Task: estimate the DFT (r2SCAN) result for a free-standing 1.73 nm thick (100) film of NbAs in I41md (10 atomic layers) (remark: this method missed its lab check on elements' work functions; magnetic here, unlike the bulk, perhaps spuriously).
Answer: Φ 4.63 eV

Task: estimate the r2SCAN+rVV10 result for Cl/Ru(10-10) with 8.7 Cl atoms nm⁻² adsorbed on the originally clean surface (cell area 0.92 nm²) (remark: r2SCAN+rVV10's magnetism here may be an artefact; this method missed its lab check on level shifts).
Answer: electron work function 4.86 eV and change in surface work function compared with the surface before modification 0.00 eV

Q: What does DFT (r2SCAN) give for a freestanding 0.62-nm-diameter nanowire oriented along the [110] direction of Al2Sc in Fd-3m (wire stoichiometry Al6Sc3, 9 atoms in the 1D unit cell) (remark: this method missed its lab check on elements' work functions; magnetic here, unlike the bulk, perhaps spuriously; counted from a Fermi level inside its gap)?
A: The Φ is 3.52 eV.

Q: What does DFT (r2SCAN) give for a free-standing 1.83 nm thick (101) film of Al3Ti in I4/mmm (D022 structure, 21 atomic layers, both faces Al-terminated and cut 0.87 Å above the next Al layer) (remark: this method missed its lab check on elements' work functions)?
A: The Φ is 4.06 eV.

Q: What does rev-vdW-DF2//r2SCAN+rVV10 give for Br/Rh(111) with 4.0 Br atoms nm⁻² adsorbed on the originally clean surface (cell area 0.75 nm²) (remark: r2SCAN+rVV10 missed its lab check on level shifts; r2SCAN+rVV10's magnetism here may be an artefact)?
A: The electron work function is 4.88 eV and the change in surface work function compared with the surface before modification is -0.56 eV.

Task: estimate the r2SCAN+rVV10 result for O/Nb(110) with 6.5 O atoms nm⁻² adsorbed on the originally clean surface (cell area 0.92 nm²) (remark: this method missed its lab check on level shifts).
Answer: electron work function 4.16 eV and change in surface work function compared with the surface before modification -0.54 eV

Q: What does DFT (r2SCAN) give for an unsupported 2.92-nm-thick nanosheet with (110) faces, made of platinum dialuminide in Fm-3m (14-layer slab) (remark: this method missed its lab check on elements' work functions)?
A: The Φ is 4.59 eV.

Task: estimate the RPBE on rescaled r2SCAN geometries result for a free-standing 1.22 nm thick (100) film of PtAl in P213 (10 atomic layers, both faces Al/Pt-terminated and cut 0.92 Å above the next Al/Pt layer, with 4.2 O atoms/nm² adsorbed in an ordered layer on the top face) (remark: this method missed its lab check on elements' work functions).
Answer: average work function of the top and bottom surfaces 4.73 eV

Task: estimate the PBEsol on rescaled r2SCAN geometries result for an unsupported 1.2-nm-thick nanosheet with (10-10) faces, made of tantalum disilicide in P6_222 (17 atomic planes thick, silicon outermost on each side, initially 0.66 Å from the silicon plane beneath) (remark: this method missed its lab check on elements' work functions).
Answer: Φ 4.49 eV

Q: What does DFT (r2SCAN) give for an unsupported 1.78-nm-thick nanosheet with (001) faces, made of titanium disilicide in Cmcm (10-layer slab) (remark: this method missed its lab check on elements' work functions)?
A: The Φ is 4.47 eV.

Task: estimate the rev-vdW-DF2 result for an adlayer of CH3C on Al/Ru-terminated RuAl(110) (1.01 nm² cell).
Answer: φ (coverage 5.9 nm⁻²) 3.54 eV, q_Bader per adsorbate (average, 5.9 nm⁻²) -0.62 e, φ (coverage 6.9 nm⁻²) 3.42 eV, q_Bader per adsorbate (average, 6.9 nm⁻²) -0.63 e, φ (coverage 7.9 nm⁻²) 3.29 eV and q_Bader per adsorbate (average, 7.9 nm⁻²) -0.64 e

Q: What does RPBE//r2SCAN+rVV10 give for Cl/Au(100) with 17.8 Cl atoms nm⁻² adsorbed on the originally clean surface (cell area 1.34 nm²) (remark: a lower structure may exist; a rebuilt layer, which a real surface needn't reach; r2SCAN+rVV10 missed its lab check on level shifts)?
A: The electron work function is 6.76 eV and the change in surface work function compared with the surface before modification is 1.91 eV.